Simulation summary

When a neutral Ni-on-Al antisite defect (Ni_Al) (site 2 of 2) in tetragonal intermetallic PtNiAl2 (I4/mmm, No. 139) (32-atom simulation cell, with respect to the elemental phases) is calculated with r2SCAN meta-GGA, the E_form is 1.37 eV.